{"formula": "orthorhombic TiNbGe4", "sg": "Amm2, no. 38", "xc": "r²SCAN", "remark": "doubtful: it includes the strain energy of another functional's geometry", "formation energy per atom [eV per atom]": -0.29}
{"formula": "In4GaP5", "sg": "R3m", "xc": "PBE", "CBM effective mass [m0]": 0.05}
{"formula": "rhombohedral MgGeN2", "sg": "R3m, no. 160", "case": "biaxial ε_∥ = +1.5%, (0001) plane", "xc": "PBE", "lowest zone-center optical phonon frequency (negative if imaginary) [cm⁻¹]": 149.8}
{"formula": "PbGeSi", "sg": "Imma", "xc": "PBE", "average DOS within approximately ±0.2 eV of the Fermi level [states/eV per atom]": 0.331}